| Formula | Symmetry | System | Method | Remark | Result | measured |
|---|---|---|---|---|---|---|
| monoclinic ordered Sn0.25Ge0.75S | No. 8 | - | BLYP | doubtful: it includes the strain energy of another functional's geometry | formation energy from the elements -0.15 eV atom⁻¹ | - |
| monoclinic BeCuN | No. 14 | - | PET-MAD-S 1.6 (machine-learned potential) | - | formation energy from the elements -0.45 eV atom⁻¹ | - |
| rhombohedral NbTiCP | No. 160 | - | PET-OMat-S (machine-learned potential) | - | atomic volume 13.4 A^3/atom | - |
| monoclinic SnCr3Ba4O12 | No. 12 | - | PBE+U | - | maximum local spin moment 2.150 μB | - |
| ordered InTe0.5Se0.5 | - | isolated sheet | HSE06 | - | calculated bandgap energy 1.93 eV | - |
| alpha-GeTe | R3m | at 6 GPa | PBEsol | - | a-axis lattice constant 4.051 Å; cell length c 9.997 Å; mass per unit volume 7.022 g/cc; mean distance to the closest neighbouring atom 2.798 Å; shortest Te–neighbor distance in the first coordination shell 2.798 Å; maximum first-shell Te–neighbour separation r_max 2.949 Å | GeTe (R3m) at ambient pressure: density = 6.14 g/cm³; GeTe (rhombohedrally distorted NaCl type, R3m) at ambient pressure: a = 4.19, c = 10.6 Å |
| epsilon-Ag2V4O11 | C2/m | +3% uniaxial strain along [001], other dimensions held | PBE | doubtful | orientationally averaged effective hole mass (harmonic average) 1.976 m_0 | - |
| monoclinic ordered Mg0.5Hg1.5GeSe4 | No. 5 | biaxial ε_∥ = -0.8%, (001) plane | PBE | - | a-axis lattice constant 8.163 Å; cell parameter along the b axis 11.45 Å; cell length c 8.261 Å; mass per unit volume 6.035 g/cc; mean distance to the closest neighbouring atom 2.488 Å; shortest Mg–neighbor distance in the first coordination shell 2.613 Å | - |
| vacancy-ordered double perovskite Cs2GeCl6 | Fm-3m | - | PBE | - | mass per unit volume 3.083 g/cc; mean distance to the closest neighbouring atom 2.654 Å; a-axis lattice constant 10.59 Å; average of the 6 shortest interatomic distances from the Ge site 2.339 Å | density = 3.45 g/cm³ ((NH4)2PtCl6 type, single crystal), a = 10.2 Å (cubic) |
| monoclinic ordered Sn0.125Ge0.875 | No. 8 | shear strain of +6.75% between the [010] and [100] directions | PBE | - | density of states within about 0.2 eV of the Fermi energy 0.055 states/eV per atom; energy relative to the unstrained structure 11.70 meV/atom; stress in shear 2.153 GPa | - |
| Si4C | C2/m | at 9 GPa | PBEsol | - | density of states within about 0.2 eV of the Fermi energy 0.099 states/eV per atom | - |
| CsCl-type TiCu | - | - | r2SCAN | doubtful | net spin moment 0.47 Bohr magnetons per atom | - |